DFT results

PdCuAuIn [F4̄3m]
functional: r²SCAN
spectral reflectance R(λ) at 450 nm: 35 %
spectral reflectance R(λ) at 550 nm: 62 %
spectral reflectance R(λ) at 633 nm: 74 %
spectral reflectance R(λ) at 650 nm: 80 %

SrPtAuSn₂ [P4/nmm]
functional: r²SCAN
spectral reflectance R(λ) at 450 nm: 55 %
spectral reflectance R(λ) at 550 nm: 62 %
spectral reflectance R(λ) at 633 nm: 64 %
spectral reflectance R(λ) at 650 nm: 63 %

Mg₅In₅Sn₂ [C2/m]
functional: r²SCAN
spectral reflectance R(λ) at 450 nm: 85 %
spectral reflectance R(λ) at 550 nm: 84 %
spectral reflectance R(λ) at 633 nm: 82 %
spectral reflectance R(λ) at 650 nm: 81 %

TiTaCr [Imma]
functional: r²SCAN
spectral reflectance R(λ) at 450 nm: 55 %
spectral reflectance R(λ) at 550 nm: 60 %
spectral reflectance R(λ) at 633 nm: 63 %
spectral reflectance R(λ) at 650 nm: 64 %

Cu₃HfTe₄ [P4̄3m]
functional: r²SCAN+rVV10
spectral reflectance R(λ) at 450 nm: 37 %
spectral reflectance R(λ) at 550 nm: 29 %
spectral reflectance R(λ) at 633 nm: 23 %
spectral reflectance R(λ) at 650 nm: 22 %

HfPdGa2 [Cmcm]
functional: r²SCAN
spectral reflectance R(λ) at 450 nm: 50 %
spectral reflectance R(λ) at 550 nm: 51 %
spectral reflectance R(λ) at 633 nm: 54 %
spectral reflectance R(λ) at 650 nm: 54 %

ScIr₂Si₄ [Pnma]
functional: r²SCAN
spectral reflectance R(λ) at 450 nm: 44 %
spectral reflectance R(λ) at 550 nm: 45 %
spectral reflectance R(λ) at 633 nm: 42 %
spectral reflectance R(λ) at 650 nm: 42 %

LaIrZnGe₂ [I4̄m2]
functional: r²SCAN
spectral reflectance R(λ) at 450 nm: 50 %
spectral reflectance R(λ) at 550 nm: 50 %
spectral reflectance R(λ) at 633 nm: 50 %
spectral reflectance R(λ) at 650 nm: 51 %